[r²SCAN] La2YSi2 in P4/mbm, tetragonal: volume = 27.1 Å³/atom
[r²SCAN] La2MoSiO8 in P21/c, monoclinic: volume = 13.4 Å³/atom
[r2SCAN+U] CoAlIrO6 in P-31c, trigonal: volume = 10.0 Å³/atom
[r2SCAN+rVV10] NSe2 in P1, triclinic: volume = 28.0 Å³/atom
[r²SCAN] LaTiNbIr2 in I-4m2: volume = 20.6 Å³/atom
[r²SCAN] Ti3Co2Rh in P4/mmm, tetragonal: volume = 13.8 Å³/atom
[r2SCAN+rVV10] BaAuNpTe3 in Cmcm: volume = 32.5 Å³/atom
[r²SCAN] Sc6CuAl5 in Cmmm, orthorhombic: volume = 18.9 Å³/atom